HSE06 hybrid DFT run on K2NaZnF6 (space group I4/m), cadmium at the zinc position, 1/4 substitution (remark: doubtful: the cell isn't fully relaxed) finished: substitution energy E_sub = 0.9 eV
optB88-vdW run on anti-Ruddlesden–Popper Ca4Bi2O, arsenic at the bismuth position, 1/10 substitution (remark: doubtful: it includes the strain energy of another functional's geometry) finished: substitution energy E_sub = -0.6 eV